* vanadium carbide VC [Fm-3m, cubic], [111] tensile deformation with full transverse and shear relaxation: r²SCAN (remark: run without spin, though a magnetic state lies lower at the highest stress; past the first instability in r2SCAN) bond distance r_V–C (bond with the largest elongation, ε_tensile = 25%) 2.195 Å, bond distance r_V–C (bond with the largest elongation, ε_tensile = 27.5%) 2.209 Å, bond distance r_V–C (bond with the largest elongation, ε_tensile = 30%) 2.224 Å, bond distance r_V–C (bond with the largest elongation, ε_tensile = 32.5%) 2.237 Å, bond distance r_V–C (bond with the largest elongation, ε_tensile = 35%) 2.250 Å, bond distance r_V–C (bond with the largest elongation, ε_tensile = 37.5%) 2.262 Å